Calculated properties

crystal & space group & system & functional & remark & result \\
\hline
chlorine-terminated m-HfO$_2$($\bar{1}$11) with a Cl surface density of 9.2 nm⁻² & - & reaction Hf(OH)* + Cl* + H2O(g) → Hf(OH)2* + HCl(g) at a top Hf atom (originally bonded to 4 O and 3 Cl), 1.31 nm² cell & RPBE//r²SCAN+rVV10 & not checked against measurements; a state may be metastable; includes the strain of a crowded layer; may include a rearrangement of the surface & energy of reaction for ligand uptake -0.71 eV \\
bare monoclinic ZrO2(-111) & - & C atom (bonded to 3 H and N; one of 2 alike) of intact adsorbed HNMe2, coverage 0.75 per nm² & PBEsol ΔSCF on r²SCAN+rVV10 geometries & its lab check passed, but had no case like this & BE(C 1s) relative to E$_{vac}$ of the surface prior to adsorption (single-line experimental calibration) 291.17 eV \\
β-Ga$_2$O$_3$ & C2/m & calcium–vacancy defect pair (Ca$_\text{Ga}$–V$_\text{O}$), on the O site with 3 Ga neighbours at a mean 1.91 Å and the Ga site with 6 O neighbours at a mean 2.00 Å, net spin 1 μB at charge 0 and 0 μB at charge -1, in a metastable form at charge -1 & DD-r²SCAN & one charge is never the lowest (negative U) & (1−/0) charge transition level above the VBM 4.06 eV; (1−/0) charge transition level below the CBM 1.48 eV \\
RhCl3 + SiF2 → Rh(SiClF2)Cl2 (insertion, gas phase) & - & - & ωB97X-D3(BJ) & - & Rh···Cl separation in the product after cleavage of this bond 3.54 Å; BO_Mayer(Rh–Cl) of the broken bond in the product 0.05; length of the newly formed Rh–Si bond in the product 2.30 Å; Mayer bond order between the newly bonded Rh and Si atoms in the product 0.97; length of the newly formed Si–Cl bond in the product 2.01 Å; Mayer bond order between the newly bonded Si and Cl atoms in the product 1.25 \\
extra Fe atom in organosilicate low-k glass (SiCOH) with one methyl group bonded to each Si & - & Fermi level at mid-gap & HSE06 on r²SCAN geometries & not checked against measurements; the glass is a bond-switching model; a higher charge may be more stable & most stable charge state 1 e \\
hydroxylated α-Al$_2$O$_3$(0001) surface with 15.3 bridging OH groups per nm² & - & band of the O-H stretch of hydrogen-bonded OH bonded to two Al (the higher in wavenumber of 2 such; one mode per cell) at the reacting site before the step O-H* + O-HfCl3* → (O)2HfCl2* + HCl (earlier: HfCl4 binds at O-H and loses Cl as HCl), 1.4 nm² cell & PBEsol & not checked against measurements & infrared intensity per cell for polarization perpendicular to the surface 80 km/mol \\
*CH$_2$CHCH + *O → *CHCHCH + *OH on Ir(100) & - & - & optB88-vdW//rev-vdW-DF2 & not checked against measurements & reaction energy at infinite separation of the adsorbed species -0.60 eV \\
diamond cubic Si & Fd$\bar{3}$m & gold–selenium defect pair (Au$_\text{Si}$–Se$_\text{Si}$), net spin 2 μB at charge +1 and 1 μB at charge 0 & HISS & the spin is unsure; from an extrapolated curve; such barriers missed their lab check, and real ones can be far lower & classical electron-capture energy barrier from the crossing of the configuration-coordinate curves, initial charge +1 0.54 eV; classical barrier for hole capture at charge state 0 (configuration-coordinate diagram) 0.34 eV \\
wurtzite GaN with Fe on 4.17% of the cation sites & - & stress-free, one quasi-random Ga46Fe2N48 cell, single domain & r²SCAN+rVV10 & this method missed its lab check & d$_{33}$ 2.7 pm/V; d$_{31}$ -1.4 pm/V; d$_{15}$ -3.1 pm/V; d33,f (clamped film, along c) 1.97 pm/V \\
aqueous cleavage of the Ge-Ge bond of GeH2-Ge on an edge of a ten-atom cage cut from germanium and capped with H, as on a (100) face (a cluster model of germanium) by F⁻ & - & 3 further explicit waters, etchant at 1 mol/L, direct path with no adduct & PBE0-D3(BJ)/SMD//B3LYP-D4 & this method missed its lab check; ωB97M-V's barriers for Ge and SiGe are far above those from measured etch rates & Gibbs energy of activation at 25 °C taken as the largest increase from the reactants or any preceding minimum 159.4 kJ/mol; log10 k (Eyring, per bond, k in s⁻¹, 25 °C, 1 M etchant) -15.1 \\
gaseous WO(PH2)Cl3 & - & - & ωB97X-D3(BJ) & - & net dipole moment 0.60 D \\
zircon-type ZrSiO$_4$ & - & aluminum–fluorine defect pair (Al$_\text{Si}$–F$_\text{O}$), charge -1, spin 1/2, about Cs symmetry, nucleus: F with 1 Al at 1.74 Å and 2 Zr at 2.25 to 2.36 Å, part of the defect, 2.25 Å from the atom with the most spin & HSE06 & in a test radical the isotropic part was over 25% off the all-electron value & principal value of A(¹⁹F) with the smallest magnitude 27.6 MHz; intermediate-magnitude principal value of the ¹⁹F hyperfine tensor -29.1 MHz; largest-magnitude principal value of the ¹⁹F hyperfine tensor -30.6 MHz; core contribution to the ¹⁹F Fermi-contact hyperfine coupling -9.20 MHz \\